We ran PBE0-D3(BJ) on r2SCAN+rVV10 geometries on one triplet O2 molecule in organosilicate glass (SiCOH) with two methyl groups to three Si (modelled as Si27C18O45H54) (remark: not checked against measurements; the glass is a bond-switching model; the search can miss sites where the gas takes an electron or reacts; in some cells what the saddle joins is unconfirmed, or the top is approximate, as no saddle converged, or the gas only turns or shifts at the saddle) and found that its gas permeation barrier, taken as the maximum insertion energy along the easiest path through the glass with respect to the free gas (median of 5 supercells) is 0.17 eV and its median of ETS − E_min for diffusion over 5 cells (TS: highest point of the easiest path through the glass, min: lowest-energy site) is 0.34 eV. When one HCl molecule in amorphous SiO2 network (diffusion bottleneck of a single cell, in an Si8O8 ring, centered 2.03 Å from the closest atom of the guest-free glass, closest contact d(H–O) = 1.91 Å) is calculated with rev-vdW-DF2 on r2SCAN+rVV10 geometries (remark: not checked against measurements; a learned potential made the glass), the overall permeation barrier along the optimal minimum-energy path (MEP) through the glass, referenced to the isolated gas species is 1.31 eV and the diffusion activation energy ED (maximum along the most favourable pathway through the glass, measured from the most stable site) is 1.74 eV.